First-principles data

Calculations on [TiOCl$_3$(OH)]²⁻(aq) + Cl⁻(aq) + H⁺(aq) ⇌ [TiOCl$_4$]²⁻(aq) + H$_2$O with DLPNO-CCSD(T)/CBS//B3LYP-D4 plus ωB97M-V/SMD solvation with no outer waters and a literature proton hydration energy (remark: not checked against measurements, and ωB97M-V/SMD's mean absolute error on binding constants is 8.1 log units) yield a base-10 logarithm of the equilibrium constant at 25 °C of 11.9.